DFT results

We ran rev-vdW-DF2 on N,N'-dimethylacetamidinate on CoAl(110) with mixed Al–Co termination (0.91 nm² cell, Me-amd: N,N'-dimethylacetamidinate) (remark: not checked against measurements) and found that its ΔEf per adsorbate at θ = 1.1 nm⁻² (ref. CH4(g), NH3(g), H2(g)) is 2.82 eV, its ΔEf per adsorbate at θ = 2.2 nm⁻² (ref. CH4(g), NH3(g), H2(g)) is 2.83 eV, its ΔEf per adsorbate at θ = 3.3 nm⁻² (ref. CH4(g), NH3(g), H2(g)) is 3.13 eV and its ΔEf per adsorbate at θ = 4.4 nm⁻² (ref. CH4(g), NH3(g), H2(g)) is 3.75 eV.
When monoclinic (P21/c) HfO2 with Y on 12.5% of the cation sites, Ce on 6.25% of the cation sites and compensating vacancies on 3.12% of the O sites (stress-free, one quasi-random Hf26Y4Ce2O62 cell) is calculated with r²SCAN+rVV10, the average AIM (Bader) charge of Y is 2.25 e, the average AIM (Bader) charge of Hf is 2.71 e, the average AIM (Bader) charge of Ce is 2.40 e and the average AIM (Bader) charge of O is -1.36 e.
When Au replacing Hf in hafnium zirconate (space group Pc) (chemically ordered alloy, most stable configuration at every charge state) is calculated with HSE06 (remark: not checked against measurements), the trace of the relaxation volume tensor for q = +1, EF at the VBM is 3.3 Å^3, the relaxation volume at charge +1, Fermi level at the bottom of the conduction band is 5.0 Å^3, the rate of change of the formation energy with equibiaxial tensile strain in (001), charge +1, Fermi level at the top of the valence band is -66 meV/% and the dE_f/dε (uniaxial stress ∥ [100], tensile ε > 0, q = +1, EF = E_VBM) is -86 meV/%.
When the aqueous oxidation of the Si-As bond of Si(OH)3-AsH2 (a cluster model of arsenic-doped silicon) by H2O2 (3 more waters included explicitly, 1 mol dm⁻³ etchant, oxidation proceeds stepwise) is calculated with PBE0-D3(BJ)/SMD//B3LYP-D4 (remark: this method missed its lab check), the Gibbs free energy of association of the separated reactants into the reactant complex at 25 °C is 12.5 kJ mol⁻¹, the Gibbs free energy at 25 °C of adduct intermediate Int1 referenced to the infinitely separated reactants is 67.4 kJ mol⁻¹, the G(INT2, adduct) − G(separated reactants) at 25 °C is 58.4 kJ mol⁻¹, the Gibbs energy of the third transition state relative to the separated reactants (As-O forms, Si-As breaks, O-O breaks and H transfer, 25 °C) is 83.0 kJ/mol and the Gibbs energy ΔG of the post-reactive complex relative to the reactants at infinite separation (25 °C) is -371.1 kJ mol⁻¹.
We ran PBEsol on r²SCAN geometries on Au diffusion via vacancies in tantalum disilicide (space group P6222) (replacing silicon, with a silicon-site vacancy as its partner) (remark: not checked against measurements) and found that its solute–vacancy binding enthalpy at 0 K (positive when the pair is bound) is 0.03 eV.
When a Ga atom (bonded to 5 O; 3.50 Å from the defect) at an O vacancy (charge +2; the missing O was bonded to 3 Ga; nearest metals Ga at 2.3 Å, Ga at 2.3 Å, Ga at 2.6 Å, Ga at 2.8 Å and Ga at 3.5 Å) in amorphous Ga-Zn-O with Ga:Zn = 5:1 is calculated with HSE06 on r²SCAN geometries (remark: such values missed their lab check; a learned potential made the glass), the ⁷¹Ga quadrupolar coupling constant C_Q is -12.8 MHz.
We ran BEEF-vdW on rev-vdW-DF2 geometries on an ordered monolayer of the thiol C6HF5S (R-SH → RS* + ½ H2, R = pentafluorophenyl) on bare Cu(111) substrate (molecules packed at 2.6 per nm², 1 to a cell) (remark: not checked against measurements; without the metal adatoms that real thiolates bind) and found that its energy change per molecule on reaction of the gas with the uncoated surface (negative if energy is released) is -0.96 eV.
We ran LAK + Landauer transport on the CsCl-type NiAl Σ3 (112)[1-10] symmetric tilt boundary with P replacing Al (segregant areal density 4.98 nm^-2) (remark: the same calculation in r2SCAN missed its lab check on pure metals' clean boundaries; may not be converged) and found that its change in specific resistance relative to the clean grain boundary is 0.283 fΩ m², its Sharvin-corrected specific resistance is 0.589 fΩ m², its average reflection probability R is 38.1 % and its area-normalized Landauer conductance is 0.6460 ×10¹⁵ S/m².
We ran r²SCAN-D4//ωB97X-D3(BJ) on the gas-phase dissociative ionization e⁻ + SeH(NMe2) → SeH + NMe2⁺ + 2 e⁻ (remark: not checked against measurements; a ground state's spin is unsure; the ion is taken intact, though it has a lower isomer) and found that its thermochemical threshold Eth(0 K) is 10.43 eV.
When the reaction GeH3* → GeH* + H2(g) (elimination from an adsorbed fragment; the group's H leaves with one of its own H atoms) at the two atoms of one dimer (Si-GeH3 and Si-H) on otherwise H-covered Si(001)-2×1 (2.36 nm² cell) is calculated with transition-state theory on HSE06-D3(BJ)//r²SCAN+rVV10 (remark: not checked against measurements; a higher saddle may lie on the way; the surface rearranged as it relaxed), the log₁₀ of the first-order rate constant for barrier crossing at 400 °C, in s⁻¹ is 0.5, the log₁₀ of the first-order rate constant for barrier crossing at 600 °C, in s⁻¹ is 3.4, the log₁₀ of the first-order rate constant for barrier crossing at 800 °C, in s⁻¹ is 5.2 and the log₁₀ of the first-order rate constant for barrier crossing at 1000 °C, in s⁻¹ is 6.5.
When TaCl5 adsorbed on bare bixbyite Y2O3(111) (coverage 0.52 per nm², intact) is calculated with r²SCAN+rVV10, the deformation energy of the surface is 1.67 eV, the adsorbate strain energy (distortion/interaction analysis) is 1.94 eV, the interaction energy of the deformed adsorbate and surface is -7.76 eV, the non-local dispersion part of the adsorption energy is -0.56 eV, the adsorption ΔZPE is 0.01 eV and the highest normal-mode wavenumber of the adsorbate in the harmonic approximation is 395 cm^-1.
When the NH/Rh(211) adsorption system is calculated with rev-vdW-DF2, the q_Bader(ads) is -0.52 e, the ΔWF on adsorption, 1.07 nm² per adsorbate is -0.26 eV and the upper end of the adsorbate's harmonic vibrational spectrum is 3325 cm^-1.
We ran HSE06 on the O-site N dopant in amorphous InGaZnO (In/Ga/Zn = 3/1/1) (fourfold O site in the pristine host, with Ga at 2.00 Å and In at 2.19, 2.32 and 2.34 Å) (remark: a learned potential made the glass; not checked against measurements, and a related check on crystals missed; a single hole may be bound too weakly; one site in one model) and found that its (+1/0) level's depth below the conduction band minimum is 0.67 eV, its (0/−1) level's depth below the conduction band minimum is 0.89 eV, its (+1/0) level relative to the valence band maximum is 1.72 eV and its (0/−1) level relative to the valence band maximum is 1.50 eV.
When the isolated neutral Ge–La diatomic system (most stable electronic state found) is calculated with scalar-relativistic r²SCAN, the energy gap between the two lowest electronic configurations found at 1.4 Å is 0.07 eV, the energy gap between the two lowest electronic configurations found at 1.5 Å is 0.20 eV, the energy gap between the two lowest electronic configurations found at 1.6 Å is 0.37 eV, the energy gap between the two lowest electronic configurations found at 1.8 Å is 0.64 eV, the energy gap between the two lowest electronic configurations found at 2.2 Å is 0.76 eV and the energy gap between the two lowest electronic configurations found at 2.4 Å is 0.34 eV.
We ran r2SCAN on an excess hydrogen atom in a-Ti35Al15N50 (in one cell, at the highest saddle of the easiest endless path, with nearby atoms Ti 1.69, Al 1.88, N 2.06 Å away) (remark: a learned potential made the glass) and found that its H net atomic charge (Bader partitioning) is -0.52 e, its approximate partial volume of H is 4.8 Å^3 and its maximum atomic displacement in the host (occurring for N) is 0.31 angstrom.
When an O atom (of a hydroxyl; neighbours Ga at 1.94 Å (which has 4 O), Zn at 2.19 Å (5 O), Zn at 2.31 Å (4 O); H at 0.973 Å; 0.97 Å from the defect) at interstitial H (charge +1; as a hydroxyl; nearest metals Zn at 2.4 Å, Ga at 2.5 Å, In at 2.7 Å, Zn at 2.8 Å and Ga at 3.1 Å) in amorphous indium gallium zinc oxide with an atomic ratio of In:Ga:Zn = 2:1:1 is calculated with LAK on r²SCAN geometries (remark: such values missed their lab check; a learned potential made the glass), the C_Q(¹⁷O) is -6.20 MHz and the asymmetry parameter of the nuclear quadrupole interaction is 0.71.